KNaTeBr6 [P312], neutral K interstitial, 27-atom cell, from the pure elements | r²SCAN | formation energy: -2.04 eV
C15 HfMo2, neutral H_i, supercell of 24 atoms, under hafnium-rich conditions | GGA-PBEsol | formation energy: -0.31 eV
Sc6ZrS8 [No. 225], neutral V_S (5-fold site), supercell size: 30 atoms, reference: pure elements | LDA (remark: doubtful: it includes the strain energy of another functional's geometry) | formation energy: 4.59 eV
CdZnS2 [No. 25], neutral O_i, supercell size: 24 atoms, reference: pure elements | GGA-PBEsol | formation energy: -0.07 eV
BaPdGa6 [No. 123], neutral Pd_Ga (next to 3 Ga and 2 Pd), supercell size: 32 atoms, reference: pure elements | MACE-MPA-0 (machine-learned potential) | formation energy: 0.02 eV
LaFeCoB2 [No. 119], neutral V_Fe, supercell size: 25 atoms, reference: pure elements | r²SCAN+rVV10 | formation energy: 2.59 eV
Sc6InAl5 [No. 71], neutral V_Sc (next to 6 Al, 2 In and 6 Sc), supercell size: 24 atoms, reference: pure elements | GGA-PBEsol | formation energy: 1.10 eV
Ta5TiC5Si [No. 8], neutral C_i, supercell size: 36 atoms, reference: pure elements | GGA-PBEsol | formation energy: 1.39 eV